Q: What does TPSS give for a (1 0 0)-oriented surface of scandium vanadium silicide (ScVSi$_{2}$) in #31 (slab thickness = 5.4 Å) (remark: doubtful: it includes the strain energy of another functional's geometry)?
A: The surface energy is 1.74 J/m^2.

Q: What does LDA give for the hexagonal NiSb(11$\bar{2}$0) surface (slab thickness = 3.9 Å) (remark: doubtful: it includes the strain energy of another functional's geometry)?
A: The surface energy is 1.02 J/m^2.

Task: estimate the AM05 result for the (010) surface of TiSi in Cmmm (18.8 Å film) (remark: doubtful: it includes the strain energy of another functional's geometry).
Answer: surface energy 1.42 J/m^2

Task: estimate the RPBE result for a (10$\bar{1}$0)-oriented surface of molybdenum niobium arsenide (MoNbAs$_{2}$) in #164 (slab thickness = 8.6 Å) (remark: doubtful: it includes the strain energy of another functional's geometry).
Answer: surface energy 1.25 J/m^2

Q: What does r2SCAN+rVV10 give for a (1 0 0)-oriented surface of magnesium zinc sulfide (MgZn$_{4}$S$_{5}$) in #82 (slab thickness = 8.6 Å) (remark: doubtful: it includes the strain energy of another functional's geometry)?
A: The surface energy is 1.17 J/m^2.

Q: What does PBE give for a (1 1 0)-oriented surface of magnesium telluride (MgTe) in #216 (slab thickness = 16.1 Å)?
A: The surface energy is 0.32 J/m^2.

Q: What does vdW-DF give for the B1 TiC(1 1 0) surface (slab thickness = 6.1 Å) (remark: doubtful: it includes the strain energy of another functional's geometry)?
A: The surface energy is 3.50 J/m^2.
In the lab, TiC (Fm-3m) shows a mean surface energy of 1.19 J/m² (polycrystal).

Q: What does PET-OMat-S (machine-learned potential) give for the orthorhombic MgGeN$_{2}$(0 1 0) surface (slab thickness = 13.3 Å)?
A: The surface energy is 1.65 J/m^2.